r2SCAN+rVV10 with HSE06 band edges predicts that SiH on MoSe2 (remark: this method failed a lab check: barrier for holes) has a VBO (MoSe2 relative to SiH) of -0.0601 eV.
r2SCAN+rVV10 with HSE06 band edges gives a bilayer with magnesium iodide on top of MoSTe (remark: this method failed a lab check: barrier for holes) a VBO (MoSTe relative to MgI2) of 2.03 eV.
r2SCAN+rVV10 with HSE06 band edges predicts that a bilayer with zirconium disulfide on top of tungsten diselenide (remark: this method failed a lab check: barrier for holes) has a VBO (WSe2 relative to ZrS2) of 1.68 eV.
r2SCAN+rVV10 with HSE06 band edges predicts that a bilayer with zirconium triselenide on top of hafnium nitride bromide (remark: this method failed a lab check: barrier for holes) has a VBO (HfNBr relative to ZrSe3) of -1.21 eV.
r2SCAN+rVV10 with HSE06 band edges gives a bilayer with SrFI on top of MoTeSe (remark: this method failed a lab check: barrier for holes) a VBO (MoTeSe relative to SrFI) of 1.47 eV.
r2SCAN+rVV10 with HSE06 band edges predicts that a bilayer with magnesium iodide on top of germanium selenide (remark: this method failed a lab check: barrier for holes) has a VBO (GeSe relative to MgI2) of 1.81 eV.
r2SCAN+rVV10 with HSE06 band edges predicts that a bilayer with PtSSe on top of hafnium diselenide (remark: this method failed a lab check: barrier for holes) has a VBO (HfSe2 relative to PtSSe) of 0.151 eV.
r2SCAN+rVV10 with HSE06 band edges predicts that a bilayer with gallium selenide on top of Mo0.25W0.75Se2 (remark: this method failed a lab check: barrier for holes) has a VBO (Mo0.25W0.75Se2 relative to GaSe) of 1.00 eV.
r2SCAN+rVV10 with HSE06 band edges predicts that a bilayer with PtSeTe on top of MoSSe (remark: this method failed a lab check: barrier for holes) has a VBO (MoSSe relative to PtSeTe) of -0.711 eV.
r2SCAN+rVV10 with HSE06 band edges predicts that a bilayer with WSi2N4 on top of PtSeS (remark: this method failed a lab check: barrier for holes) has a VBO (PtSeS relative to WSi2N4) of -1.01 eV.
r2SCAN+rVV10 with HSE06 band edges predicts that a bilayer with molybdenum diselenide on top of tin disulfide (remark: this method failed a lab check: barrier for holes) has a VBO (SnS2 relative to MoSe2) of -1.73 eV.
r2SCAN+rVV10 with HSE06 band edges gives a bilayer with magnesium iodide on top of Mo0.5W0.5Te2 (remark: this method failed a lab check: barrier for holes) a VBO (Mo0.5W0.5Te2 relative to MgI2) of 1.89 eV.
r2SCAN+rVV10 with HSE06 band edges gives a bilayer with hafnium disulfide on top of ZrSSe (remark: this method failed a lab check: barrier for holes) a VBO (ZrSSe relative to HfS2) of 0.548 eV.
r2SCAN+rVV10 with HSE06 band edges predicts that a bilayer with molybdenum diselenide on top of hafnium nitride chloride (remark: this method failed a lab check: barrier for holes) has a VBO (HfNCl relative to MoSe2) of -1.89 eV.
r2SCAN+rVV10 with HSE06 band edges gives a bilayer with magnesium bromide on top of cadmium iodide (remark: this method failed a lab check: barrier for holes) a VBO (CdI2 relative to MgBr2) of 1.39 eV.
r2SCAN+rVV10 with HSE06 band edges gives a bilayer with lanthanum oxybromide on top of molybdenum disulfide (remark: this method failed a lab check: barrier for holes) a VBO (MoS2 relative to LaOBr) of 1.67 eV.
r2SCAN+rVV10 with HSE06 band edges predicts that a bilayer with lanthanum oxyiodide on top of tin diselenide (remark: this method failed a lab check: barrier for holes) has a VBO (SnSe2 relative to LaOI) of 0.483 eV.
r2SCAN+rVV10 with HSE06 band edges predicts that a bilayer with BiClTe on top of zirconium trisulfide (remark: this method failed a lab check: barrier for holes) has a VBO (ZrS3 relative to BiClTe) of -0.647 eV.
r2SCAN+rVV10 with HSE06 band edges predicts that a bilayer with WSeTe on top of platinum disulfide (remark: this method failed a lab check: barrier for holes) has a VBO (PtS2 relative to WSeTe) of -2.11 eV.
r2SCAN+rVV10 with HSE06 band edges gives HfNCl on PtTeSe (remark: this method failed a lab check: barrier for holes) a VBO (PtTeSe relative to HfNCl) of 1.80 eV.
r2SCAN+rVV10 with HSE06 band edges predicts that a bilayer with cadmium bromide on top of gallium selenide (remark: this method failed a lab check: barrier for holes) has a VBO (GaSe relative to CdBr2) of 1.57 eV.
r2SCAN+rVV10 with HSE06 band edges predicts that MoSTe on Bi2Te2S (remark: unreliable, as it has next to no gap; this method failed a lab check: barrier for holes) has a VBO (Bi2Te2S relative to MoSTe) of -0.665 eV.
r2SCAN+rVV10 with HSE06 band edges gives a bilayer with platinum ditelluride on top of bismuth triiodide (remark: unreliable, as it has next to no gap; this method failed a lab check: barrier for holes) a VBO (BiI3 relative to PtTe2) of -2.24 eV.
r2SCAN+rVV10 with HSE06 band edges predicts that SnS2 on GaGeTe (remark: unreliable, as it has next to no gap; this method failed a lab check: barrier for holes) has a VBO (GaGeTe relative to SnS2) of 2.04 eV.